Calculated properties

PBEsol run on Al4Cu4Mo3 (Cm) finished: density of states within about 0.4 eV of the Fermi level = 0.529 states/eV per atom
PBEsol run on In3La3Pt2Rh (P31m) finished: density of states within about 0.4 eV of the Fermi level = 0.708 states/eV per atom
mBEEF run on In3Al5N7P (P3m1), neutral Al vacancy (site 5 of 5), 48-atom cell finished: density of states within about 0.4 eV of the Fermi level = 0.086 states/eV per atom
HSE03 run on Au11BaZn (P-1), neutral N_{i}, calculated in a cell of 26 atoms finished: density of states within about 0.4 eV of the Fermi level = 0.254 states/eV per atom
SOGGA run on Ti3Nb3Al10 (Cmmm), Ta substituting for Nb (next to 12 Al), 1 in 6 finished: density of states within about 0.4 eV of the Fermi level = 0.555 states/eV per atom
rev-vdW-DF2 run on MoNbSn4 (I4/mcm), Pb_{Sn}, 1 out of 16 finished: density of states within about 0.4 eV of the Fermi level = 0.599 states/eV per atom
r2SCAN+rVV10+SOC run on titanium monosulphide (P-6m2), Sc_{Ti}, 1 out of 18 finished: density of states within about 0.4 eV of the Fermi level = 0.383 states/eV per atom
PBEsol run on CuLa3N3 (P4/mmm), neutral H_{i}, calculated in a cell of 28 atoms finished: density of states within about 0.4 eV of the Fermi level = 0.200 states/eV per atom
HISS run on InPt9Zn2 (P4/mmm), neutral V_{Zn}, calculated in a cell of 24 atoms finished: density of states within about 0.4 eV of the Fermi level = 0.576 states/eV per atom
HSE06 run on CaAgZn4 (F-43m), neutral Zn vacancy, 24-atom cell (remark: doubtful) finished: density of states within about 0.4 eV of the Fermi level = 0.297 states/eV per atom
r2SCAN run on CrNi7 (Fm-3m), Ag_{Ni} (next to 12 Ni), 1 out of 28 finished: density of states within about 0.4 eV of the Fermi level = 1.181 states/eV per atom, spin polarisation near the Fermi level = -25.86 %, net spin moment of the cell = 27.61 μB, largest spin moment on one atom = 2.792 μB
LDA run on CuAgIn2Sb2S8 (Imm2) finished: density of states within about 0.4 eV of the Fermi level = 0.313 states/eV per atom
PBEsol run on SnSi5C3Ge3 (Pmm2) finished: density of states within about 0.4 eV of the Fermi level = 0.136 states/eV per atom
LDA run on NbPt6Ga (P4/mmm), neutral Pt vacancy (next to 4 Ga and 8 Pt), 32-atom cell finished: density of states within about 0.4 eV of the Fermi level = 0.480 states/eV per atom
HSE03 run on AuNi2Sn4 (R-3m), Mo_{Au}, 1 out of 4 finished: density of states within about 0.4 eV of the Fermi level = 0.345 states/eV per atom
HSE06+D3(BJ) run on Hf3S2Te4 (P3m1), I_{Te} (site 1 of 4), 1 out of 16 finished: density of states within about 0.4 eV of the Fermi level = 0.189 states/eV per atom
PBEsol run on LaSnO (P4/nmm) finished: density of states within about 0.4 eV of the Fermi level = 0.256 states/eV per atom
LDA run on NPtRhSr2 (P4/mmm), O_{N}, 25% O doping finished: density of states within about 0.4 eV of the Fermi level = 0.377 states/eV per atom
r2SCAN run on B2 SmTl, neutral V_{Tl}, calculated in a cell of 32 atoms finished: density of states within about 0.4 eV of the Fermi level = 2.611 states/eV per atom, spin polarisation near the Fermi level = 78.90 %, largest spin moment on one atom = 5.761 μB
LDA run on Co2IrTa2 (P4/mbm) finished: density of states within about 0.4 eV of the Fermi level = 0.878 states/eV per atom
PBEsol run on BaGa2Ni3 (P-1) finished: density of states within about 0.4 eV of the Fermi level = 0.677 states/eV per atom
HSE06+D3(BJ) run on Bi3S4 (R-3m) finished: density of states within about 0.4 eV of the Fermi level = 0.281 states/eV per atom
r2SCAN run on uranium monoantimonide (Fm-3m), neutral U_{Sb}, calculated in a cell of 32 atoms (remark: doubtful) finished: density of states within about 0.4 eV of the Fermi level = 1.198 states/eV per atom, spin polarisation near the Fermi level = 69.66 %, net spin moment of the cell = 35.04 μB, largest spin moment on one atom = 2.545 μB
N12 run on Rh6ScZr (P4/mmm), neutral V_{Sc}, calculated in a cell of 32 atoms finished: density of states within about 0.4 eV of the Fermi level = 1.004 states/eV per atom